DFT results

| compound | symmetry | system | method | γ_surf [J m-2] |
|---|---|---|---|---|
| trigonal BHf4In2N | P-3m1 | (10-10) facet, 11.5 Å film | PBEsol | 2.39 |
| inverse perovskite GeOSr3 | Pnma | (1 0 0) facet, 3.5 Å film | r²SCAN+D3(BJ)-ATM | 0.80 |